DFT results

Task: estimate the rev-vdW-DF2 result for thionyl chloride (P21/c, no. 14) (pressurized to 1 GPa).
Answer: average volume per atom 21.5 Å3/atom

Q: What does r2SCAN give for Ni9Fe2Si (P4/mmm, no. 123)?
A: The average volume per atom is 10.7 Å3/atom.